Computed values

With r2SCAN, we obtain for neutral Al on the Ga site (AlGa) (site 2 of 3) in Ga2AlSb3 [Pmm2, #25] (pure-element reservoirs, 24-atom supercell) a defect formation energy of -0.1 eV.
With HSEsol, we obtain for Ni5PbAs [P4/mmm, #123] a mean atomic volume of 13 Å^3/atom.
Calculations on a neutral Sb vacancy (site 3 of 7) in In4Al3Sb7 [Cm] (42-atom cell, from the pure elements) with r2SCAN (remark: doubtful) yield a defect formation energy of 3.6 eV.
Calculations on Y2Sc4AlIn3N10 [C2, #5] with r2SCAN yield a mean atomic volume of 12 Å^3/atom.
With r2SCAN, we obtain for neutral Ni on the Pd site (NiPd) in IrPdNi2Si2 [P4mm, #99] (pure-element reservoirs, 24-atom supercell) a defect formation energy of 0.5 eV.
With MEAM (force field), we obtain for Co3NiAl3 [R3m, #160] (remark: doubtful: it relaxed to a cell whose proportions differ from the given one's by over 8%) a bulk modulus K of 151 GPa.
Calculations on the neutral Mg vacancy (VMg) in MgY2N [P63/mmc, #194] (pure-element reservoirs, 32-atom supercell) with PET-OMat-S (machine-learned potential) yield a defect formation energy of 1.1 eV.
Calculations on Ta3NbRu5Co [Cm] with GAM (remark: doubtful: it includes the strain energy of another functional's geometry) yield an alloy formation enthalpy from the C2/m parent compounds Nb4Ru5Co and Ta4Ru5Co of 3.802 meV per atom.
With r2SCAN+SOC, we obtain for Sc2S2Te [Immm, #71] an effective mass of electrons of 0.76 m_e.
With LDA, we obtain for a neutral Zn vacancy (site 5 of 5) in Hg2Zn5S6Te [R3m] (42-atom cell, from the pure elements) (remark: doubtful: it includes the strain energy of another functional's geometry) a defect formation energy of 1.9 eV.
With HSE06, we obtain for the InAl3As3Sb (010) surface [Cm, #8] (10.4 Å slab) an E_vac − E_VBM of 5.6 eV.
With PBEsol, we obtain for Zr at the Ti position (ZrTi) in TiRhCu2 [I4/mmm, #139] (substituted fraction x = 1/9) a substitution energy E_sub of 0.0 eV.
With PBEsol, we obtain for neutral Ti on the Co site (TiCo) (next to 6 Co, 2 Ru, 2 Ti and 2 W) in TiWRu3Co3 [P4mm, #99] (pure-element reservoirs, 32-atom supercell) a defect formation energy of 0.1 eV.
Calculations on NaTl2CrCl6 [P-3m1, #164] with HISS yield a maximum atom-resolved spin moment of 2.895 μB.
With MS1, we obtain for MnRhAs [P63mc, #186] a net magnetic moment μ of 1.2 μ_B/atom.
With PBEsol, we obtain for Bi at the Ca position (BiCa) (site 1 of 3) in SrCa5O6 [C2/m, #12] (substituted fraction x = 1/15) a substitution energy E_sub of 5.8 eV.
With PBEsol, we obtain for a (010) film of VMo3 (about 9 Å thick ({110} on the underlying cubic axes), with Nb for the outermost V) an electron work function of 4.7 eV.
Calculations on RuCo4Al5 [P4/mmm, #123] with PBEsol yield a bulk modulus K of 197 GPa.
With PBEsol+SOC, we obtain for the (001) surface of NdCoGe2 [Cmcm] (4.1 Å film) a net magnetic moment μ of 0.8 μ_B/atom.
With r2SCAN, we obtain for Na at the Sr position (NaSr) in strontium dialuminate [C2/c, #15] (substituted fraction x = 1/4) a total magnetic moment per cell of 1 μB and a maximum atom-resolved spin moment of 0.444 μB.
With optB86b-vdW, we obtain for the hafnium monoboride (001) surface [Cmcm, #63] (8.0 Å slab) an electronic DOS in a window of about ±0.2 eV centered on the Fermi energy of 0.559 states/eV per atom.
With r2SCAN, we obtain for TaMo2Si4 [Amm2, #38] a theoretical density of 8.134 g/cm^3, an average nearest-neighbor distance of 2.617 angstrom, a unit-cell edge length a of 4.569 angstrom, a unit-cell parameter b of 4.567 angstrom, a lattice constant c of 18.98 angstrom and an average distance between Mo and its 10 nearest neighbours of 2.692 angstrom.
With PBEsol, we obtain for ordered CrSn1.5Si0.5 [C2, #5] (remark: not the ground state) a ΔHf of 0.3 eV per atom.
With r2SCAN, we obtain for a sheet of silicon monoarsenide an E_vac − E_VBM of 5.7 eV.